Simulation summary

r2SCAN+rVV10 gives Bi2InAu4Sb (I4/mmm, no. 139) an unscreened plasma energy of the conduction electrons of 8.14 eV, a minimum unscreened plasma energy over polarizations of 7.92 eV, a lowest-energy plasmon of 9.74 eV, a −ε1/ε2 at 633 nm of 1.6, a solar-weighted absorptance of an optically thick sample of 15 % and a light transmittance τv of a 10 nm layer of 17 %.
r²SCAN predicts that AlGa6La2 (P-3m1, no. 164) has an unscreened plasma energy of the conduction electrons of 4.43 eV, a minimum unscreened plasma energy over polarizations of 3.42 eV, a lowest-energy plasmon of 13.57 eV, a −ε1/ε2 at 633 nm of 0.09, a solar-weighted absorptance of an optically thick sample of 34 % and a light transmittance τv of a 10 nm layer of 14 %.
r²SCAN gives GaInPt (P-62m, no. 189) an unscreened plasma energy of the conduction electrons of 5.76 eV, a minimum unscreened plasma energy over polarizations of 5.61 eV, a lowest-energy plasmon of 14.02 eV, a −ε1/ε2 at 633 nm of 1.0, a solar-weighted absorptance of an optically thick sample of 25 % and a light transmittance τv of a 10 nm layer of 28 %.
r²SCAN predicts that CuPd8Ge2 (Immm, no. 71) has an unscreened plasma energy of the conduction electrons of 4.32 eV, a minimum unscreened plasma energy over polarizations of 4.04 eV, a −ε1/ε2 at 633 nm of 0.45, a solar-weighted absorptance of an optically thick sample of 35 %, a light transmittance τv of a 10 nm layer of 25 % and an energy width ΔE of the hyperbolic window of 0.00 eV.
r²SCAN gives Ir2Ni4Sr3As6 (Immm, no. 71) an unscreened plasma energy of the conduction electrons of 3.47 eV, a minimum unscreened plasma energy over polarizations of 2.77 eV, a lowest-energy plasmon of 15.46 eV, a −ε1/ε2 at 633 nm of 0.06, a solar-weighted absorptance of an optically thick sample of 48 % and a light transmittance τv of a 10 nm layer of 39 %.
r2SCAN+rVV10 gives PdLaBaSe3 (Cmcm, no. 63) an unscreened plasma energy of the conduction electrons of 1.79 eV, a minimum unscreened plasma energy over polarizations of 1.24 eV, a lowest-energy plasmon of 1.19 eV, a width Δ(ħω) of the transparency band above the plasmon of 0.00 eV, a solar-weighted absorptance of an optically thick sample of 74 % and a light transmittance τv of a 10 nm layer of 77 %.
r²SCAN predicts that GaNb3C2 (P63/mmc, no. 194) has an unscreened plasma energy of the conduction electrons of 2.53 eV, a minimum unscreened plasma energy over polarizations of 1.99 eV, a −ε1/ε2 at 633 nm of 0.03, a solar-weighted absorptance of an optically thick sample of 42 %, a light transmittance τv of a 10 nm layer of 15 % and a mean interband ε″ (800–2500 nm) of 34.
r²SCAN gives Ga2InZn (P21/m, no. 11) an unscreened plasma energy of the conduction electrons of 8.57 eV, a minimum unscreened plasma energy over polarizations of 8.27 eV, a lowest-energy plasmon of 12.58 eV, a −ε1/ε2 at 633 nm of 1.5, a solar-weighted absorptance of an optically thick sample of 14 % and a light transmittance τv of a 10 nm layer of 10 %.
r²SCAN gives HfCrSi (P-62m) an unscreened plasma energy of the conduction electrons of 2.93 eV, a minimum unscreened plasma energy over polarizations of 1.53 eV, a lowest-energy plasmon of 18.93 eV, a solar-weighted absorptance of an optically thick sample of 46 %, a light transmittance τv of a 10 nm layer of 22 % and an energy width ΔE of the hyperbolic window of 0.00 eV.
r²SCAN predicts that In4MgCa5 (P4/mmm, no. 123) has an unscreened plasma energy of the conduction electrons of 5.25 eV, a minimum unscreened plasma energy over polarizations of 4.36 eV, a lowest-energy plasmon of 10.44 eV, a −ε1/ε2 at 633 nm of 0.57, a solar-weighted absorptance of an optically thick sample of 32 % and a light transmittance τv of a 10 nm layer of 35 %.
r²SCAN gives Sc3Hf2Sb3 (P63/mcm) an unscreened plasma energy of the conduction electrons of 3.26 eV, a minimum unscreened plasma energy over polarizations of 2.71 eV, a lowest-energy plasmon of 16.65 eV, a solar-weighted absorptance of an optically thick sample of 49 %, a light transmittance τv of a 10 nm layer of 35 % and an energy width ΔE of the hyperbolic window of 0.00 eV.
r²SCAN gives SrGa2Al4 (Cmmm) an unscreened plasma energy of the conduction electrons of 6.36 eV, a minimum unscreened plasma energy over polarizations of 5.29 eV, a lowest-energy plasmon of 13.64 eV, a −ε1/ε2 at 633 nm of 0.22, a solar-weighted absorptance of an optically thick sample of 29 % and a light transmittance τv of a 10 nm layer of 12 %.